At the HSE06 level, Ru on Al's site in wurtzite AlN [P63mc] (charge +2, spin 1/2, about Cs symmetry, nucleus: N with 3 Al at 1.95 to 1.96 Å and 1 Ru at 1.96 Å, 1.96 Å from the atom with the most spin) shows a nitrogen-14 hyperfine interaction tensor eigenvalue closest to zero of -3.40 MHz, an intermediate-magnitude principal value of the ¹⁴N hyperfine tensor of -4.50 MHz, an A(¹⁴N) principal value (largest in magnitude) of 8.11 MHz and a core contribution to A_iso(¹⁴N) of -2.66 MHz.
At the LDA on r2SCAN+rVV10 geometries level, a shorted metal-ferroelectric-metal structure of Pca2_1 HfO2(111) with Ru(0001) as top and bottom electrodes (6 cation planes thick, hcp Ru strained to fit the film, abrupt single-domain model, polarization counted from cubic fluorite, with 1/2 O added for each outermost cation at its top interface, polarized away from the top interface) (remark: not checked against measurements) shows a Φn(top interface) − Φn(stoichiometric top interface) of 0.48 eV.
According to HSE06 on r2SCAN geometries, an O atom (bonded to 1 In and 3 Zn; 2.99 Å from the defect) at an O vacancy holding one H (charge +1; as H on metal; the missing O was bonded to 1 In and 2 Zn; nearest metals Zn at 1.7 Å, Zn at 1.9 Å, In at 2.2 Å, Zn at 3.3 Å and Zn at 3.5 Å) in amorphous indium-zinc oxide (1:1 In:Zn) (remark: such values missed their lab check; a learned potential made the glass) has a ¹⁷O quadrupole coupling C_Q (eQV_zz/h) of -2.18 MHz.
At the r2SCAN+rVV10 level, the removal of one surface atom as H2O(g) on rearranged surface-fluorinated m-HfO2(-111) slab bearing F, with HF adsorbed at an areal density of 1.5 nm⁻² (cell area 1.31 nm²) (remark: not checked against measurements; a rebuilt layer, which a real surface needn't reach; an upper bound) shows a minimum removal energy over the sites sampled, any ligands coming from the surface of 1.66 eV.
At the r2SCAN+rVV10 level, a single B adatom on monolayer 1T-SnS2 (remark: this method missed its lab check on barriers; may depend on the cell and k-mesh) shows an adatom migration barrier for hopping in the most favorable direction of 2.174 eV.
According to ωB97M-V/SMD//B3LYP-D4, the aqueous oxidation of the Si-H bond of SiH2(CH3)-H (a cluster model of hydrogen-rich SiC or SiCO) by H2O2 (3 further explicit waters, etchant at 1 mol/L, one-step oxidation) (remark: this method missed its lab check; the change with temperature is unreliable) has a Gibbs energy of activation at 80 °C taken as the largest increase from the reactants or any preceding minimum of 152.6 kJ/mol and a log10 of the Eyring rate constant per bond (s⁻¹) at 80 °C and 1 M etchant of -9.7.
According to r2SCAN with semicore states, an In atom (bonded to 6 O at 2.02 to 2.39 Å) in amorphous In-Ga oxide (In:Ga = 1:2) (defect-free, quenched sample 5) (remark: such values missed their lab check, which had only other elements; a learned potential made the glass; the sign means little, as η is near 1) has a QCC C_Q for In-115 of 333 MHz.
At the optB88-vdW on rev-vdW-DF2 geometries level, an ordered monolayer of C6H6O (R-OH → RO* + H*, R = phenyl, H* on a surface anion) on bare tetragonal SrTiO3(001), TiO2-ended (surface density 4.95 molecules per nm², 3 in each cell) (remark: this kind of calculation missed its lab check; such changes were mostly too negative) shows a change in work function after coating, taken as the vacuum-level step with band bending neglected of -0.52 eV.
At the DD-r2SCAN level, Cr on Ti's site in anatase TiO2 [I41/amd] (net spin 1 μB at charge +1 and 2 μB at charge 0) (remark: such values missed their lab check) shows an emission FWHM at 0 K for electron capture in charge state +1 of 0.57 eV.
According to r2SCAN, the R3m phase of InGaZnO4 with titanium impurities occupying 4% of the zinc lattice sites (4.9×10²⁰ per cm³) (Ga and Zn on separate crystal planes, periodically arranged neutral dopants, cell fixed to the undoped r2SCAN one, spin-orbit interaction omitted) (remark: the same calculation in HSE06 missed its lab check) has a theoretical doping-induced change in the separation of the host-like conduction and valence band edges of 0.001 eV.
According to r2SCAN, titanium at the magnesium position in magnesia (MgO) (net spin moment: 0 μB for charge +2, 1 μB for charge +1) (remark: such values missed their lab check) has a lattice relaxation energy in charge state +2, starting from the relaxed structure of charge state +1 of 1.20 eV, a Huang–Rhys factor in charge state +2, starting from the geometry of charge state +1 of 15, a 1D effective phonon energy ħΩ, charge +2, +2/+1 CCD of 76 meV, a lattice relaxation energy in charge state +1, starting from the relaxed structure of charge state +2 of 1.23 eV, a Huang–Rhys factor in charge state +1, starting from the geometry of charge state +2 of 16 and a 1D effective phonon energy ħΩ, charge +1, +2/+1 CCD of 74 meV.
At the r2SCAN+rVV10 level, a single Br atom on suspended graphene containing a 21.8° pentagon-heptagon tilt grain boundary (permeation TS) (remark: bonds of the sheet break open) shows a total spin magnetic moment of 0.00 Bohr magnetons.
According to ωB97M-V//ωB97X-D3(BJ), the vapor-phase ligand metathesis of MoH(O)2I with SiH4 giving MoH2(O)2 and SiH3I (remark: not checked against measurements) has a Δ‡H at 298 K (singlet PES, referenced to separated reactants) of 80.8 kJ/mol.
At the r2SCAN+rVV10 level, regular network Si-O bond near the interface of a-SiO2 with an a-Hf0.5Zr0.5O2 overlayer (1.5 Å into the amorphous SiO2 from interface 1, total charge 0, reaction: Si-O + H2 → Si-H + H-O) (remark: one path at one site in one model; not checked against measurements) shows an initial-state energy, EIS, with the lone neutral site and H2 in the gas phase as the energy zero of 0.48 eV, a transition-state energy relative to the isolated neutral site and gas-phase H2 of 1.23 eV and a final-state energy relative to the isolated neutral site and gas-phase H2 of 0.40 eV.
At the r2SCAN on r2SCAN+rVV10 geometries level, a slab model of the antipolar orthorhombic Pbca ZrO2 (001) surface (free-standing, 6 cation layers) (indices referred to a 10.1 × 5.3 × 5.1 Å cell, clean surfaces, 2 Y substituting for Zr and 1 O vacancy per 53 Å² surface cell, dopants in the top cation layer) (remark: the same calculation in r2SCAN+rVV10 missed its lab check; includes a lasting rearrangement of the host; the doped film is only metastable with the dopants in the middle; includes a rearrangement of a face with the dopants in the middle) shows a segregation energy ΔE_seg (zero for Y at the film centre, negative = more stable) of -0.520 eV per Y.
According to rev-vdW-DF2, the band of the antisymmetric deformation of CH3 bonded to Si (6 modes per cell) at the reacting site before the step O-SiMe3* + Sn(NMe2)4 → O-Sn(NMe2)3* + SiMe3(NMe2) (earlier: SiMe3(NMe2) binds at O-H and loses NMe2 as HNMe2) on hydroxylated α-cristobalite SiO2(101) (single silanols, 4.9 OH/nm²) (simulation cell of 1.6 nm²) (remark: not checked against measurements) has an absolute IR intensity A per cell (E-field perpendicular to the surface) of 9.2 km/mol.
According to harmonic transition-state theory on RPBE//rev-vdW-DF2, the elementary step H2O* + F* → HF* + OH* on Rh(100) (remark: no saddle was found on the path) has a log10 of the reverse reaction rate per site in s⁻¹ at unit coverages and 300 °C of 12.9.
According to rev-vdW-DF2, the reaction Mo((CH3)3CN)2(N(CH3)2)2* → Mo((CH3)3CN)(N(CH3)2)2* + (CH3)3CN* on Si-terminated tetragonal MoSi2(112) precovered with 4.8 H per nm² (A = 1.65 nm²) has a TS Mo···N distance (bond cleavage) of 2.88 Å, an imaginary frequency of the transition state (magnitude, rigid slab) of 147 cm-1, a Bader charge on the adsorbate in the transition state (net) of -1.15 e and a ZPE difference between transition state and initial state of -0.02 eV.
According to HSE06 on r2SCAN geometries, O_i at the 90° Si-core Shockley partial in cubic silicon carbide (SiC) [F-43m] (Burgers vector 1/6⟨112⟩, line along ⟨110⟩, glide plane (111), core structure: glide set, with the double-period reconstruction, one defect per 12.3 Å of line) (remark: not checked against measurements) has a stable q (core site, EF − EV = Eg/2) of 0.00 e, an equilibrium charge state q in the bulk for EF = E_VBM + Eg/2 of 0.00 e and an ε(+2/0) − E_VBM,bulk at the core of 1.01 eV.
At the HISS level, zirconium at the yttrium position in cubic yttria [Ia-3] (6-fold O-coordinated Y site, mean distance 2.28 Å, total magnetic moment 0 μB for q = +1 and 1 μB for q = 0, metastable configuration for q = +1) (remark: such values missed their lab check) shows a lattice relaxation energy in charge state +1, starting from the relaxed structure of charge state 0 of 1.23 eV, a Huang–Rhys factor in charge state +1, starting from the geometry of charge state 0 of 23, a 1D effective phonon energy ħΩ, charge +1, +1/0 CCD of 50 meV and a 1D effective phonon energy ħΩ, charge 0, +1/0 CCD of 48 meV.
At the transition-state theory on rev-vdW-DF2 with r2SCAN+rVV10's prefactor level, an Ag adatom on bare NiAl(110) (remark: the same calculation in r2SCAN+rVV10 missed its lab check on barriers) shows a k_hop per path along the easiest direction (T = 25 °C) of 3.8e+07 s⁻¹, a k_hop per path along the easiest direction (T = 100 °C) of 3.2e+08 s⁻¹, a k_hop per path along the easiest direction (T = 250 °C) of 3.7e+09 s⁻¹ and a k_hop per path along the easiest direction (T = 400 °C) of 1.4e+10 s⁻¹.
According to HSE06-D3(BJ)//r2SCAN+rVV10, the reaction Si2H6(g) + Cl* → SiH3* + SiH3Cl(g) (exchange with a surface group; the two bonds swap partners) at a surface Sn atom next to Ge on (2×1) phase of Cl-covered Ge(001) (surface supercell of 2.56 nm²) (remark: not checked against measurements) has an adsorption energy before reaction (negative if bound) of -0.42 eV, an E(separated products) − E(separated reactants) of -0.74 eV, a reaction energy from separated reactants to adsorbed products, before desorption of -0.89 eV and an E_des (product) of 0.15 eV.
At the HSE06 level, Ca+Ta co-substituted HfO2 with the tetragonal P42/nmc structure (cation-site fractions: 3.12% Ca, 6.25% Ta) (0 GPa, Hf29Ta2CaO64 quasirandom supercell, single configuration) (remark: not checked against measurements; the tetragonal cell is distorted, and is tetragonal only on average) shows a theoretical band-gap energy (counting any defect levels) of 5.47 eV.
At the rev-vdW-DF2//r2SCAN+rVV10 level, the reaction C2H5* + H* → C2H6(g) (recombinative desorption) at two bonded surface atoms (In-C2H5 and P-H) on otherwise uncovered (110) surface of InP (surface supercell of 1.47 nm²) (remark: r2SCAN+rVV10 missed its lab check on barriers; a higher saddle may lie on the way) shows an activation energy of 1.64 eV and an Ea,rev (from adsorbed products) of 2.05 eV.
According to PBE0-D3(BJ)/SMD//B3LYP-D4, the oxidation of the Si–Ge bond in the SiGe cluster model Si(OH)3-Ge(SiH3)3 by HO2⁻ in water (3 extra explicit H2O, [etchant] = 1 M, multistep oxidation pathway) (remark: this method missed its lab check) has a product-complex free energy at 25 °C, referenced to the free reactants of -435.7 kJ/mol.
According to ωB97M-V/C-PCM//B3LYP-D4, the aqueous cleavage of the Si-H bond of Si-H at a corner of a ten-atom cage cut from silicon and capped with H, as on a (111) face (a cluster model of silicon) by HF2⁻ with NH4⁺ (reactants plus 3 explicit H2O, preformed etchant complex conc. 1 M, direct non-adduct route) (remark: this method missed its lab check) has a Gibbs energy of activation at 25 °C taken as the largest increase from the reactants or any preceding minimum of 133.4 kJ/mol and a log₁₀(k_TST/s⁻¹) per bond (25 °C, [preassociated etchant] = 1 M) of -10.6.
At the rev-vdW-DF2 on r2SCAN+rVV10 geometries level, the reaction Si-Si + H2 → Si-H + H-Si of one molecule with one Si-Si bond in silicon-rich amorphous SiN:H network in which H makes up 13% of the atoms (Si52N56H16 cell) (one 2.37-Å bond chosen because its product lies low, the Si under attack bonded to 3 N and 1 Si, the departing Si to 3 N and 1 Si at 98°, 98° and 117° to that bond) (remark: the same calculation in r2SCAN+rVV10 missed its lab check on reaction energies; the glass is a bond-switching model) shows a ΔrE relative to the infinitely separated molecule and glass, negative if exoergic of -0.41 eV.
According to LAK on r2SCAN geometries, an O atom (bonded to 1 In and 3 Zn at 1.91 to 2.36 Å) in amorphous indium gallium zinc oxide with an atomic ratio of In:Ga:Zn = 2:1:2 (defect-free quenched configuration #7) (remark: such values missed their lab check; a learned potential made the glass) has a ¹⁷O quadrupole coupling C_Q (eQV_zz/h) of -2.47 MHz.
According to BEEF-vdW on rev-vdW-DF2 geometries, an ordered monolayer of the thiol C11H25NS (R-SH → RS* + ½ H2, R = 11-aminoundecyl) on clean RuAl(110) surface (surface density 5.32 molecules per nm², 2 in each cell) (remark: not checked against measurements; r2SCAN+rVV10's magnetism here may be an artefact) has a ΔE_rxn per molecule (vs uncoated surface + gas, negative if favourable) of -2.23 eV and a Φ_bare of 4.91 eV.
According to r2SCAN+rVV10 on rescaled PBEsol geometries, a foreign Pd atom on the (100) crystal face of cubic copper (Cu) [Fm-3m] (referenced to substitutional Pd on a mid-terrace Cu site in the topmost layer, unreconstructed stepped (9 -1 1) with 11.4 Å terraces and step edges parallel to [011], one Pd every 7.6 Å along the step direction) (remark: not checked against measurements) has a site energy for substitution of a step-edge Cu atom of 0.00 eV, a substitutional site energy at a surface-layer Cu position at the step bottom of -0.07 eV, an energy of the adatom site at the step, with the extra Cu atom at its bulk chemical potential of 0.37 eV and a site energy as a terrace adatom (extra Cu atom referenced to the bulk) of 0.87 eV.
At the r2SCAN level, an In atom (bonded to 6 O; 3.40 Å from the defect) at interstitial H (charge -1; as H on metal; nearest metals Ga at 1.8 Å, In at 2.1 Å, In at 2.3 Å, In at 3.0 Å and Ga at 3.3 Å) in amorphous indium-gallium oxide (1:1 In:Ga) (remark: such values missed their lab check, which had only other elements; a learned potential made the glass; usually not the lowest form at this charge) shows a QCC C_Q for In-115 of 290 MHz and an asymmetry parameter η of the electric field gradient tensor of 0.39.
According to BEEF-vdW on rev-vdW-DF2 geometries, an ordered monolayer of the thiol C11H24S (R-SH → RS* + ½ H2, R = undecyl) on (111) face of bare aluminum (remark: not checked against measurements; a thicker slab binds a little more weakly; a small difference, which magnifies errors) has a ΔE_rxn per additional molecule for a coverage change from 3.63 to 4.15 nm⁻² (exothermic if negative) of -1.0 eV and a ΔE_rxn per additional molecule for a coverage change from 4.15 to 4.84 nm⁻² (exothermic if negative) of -0.6 eV.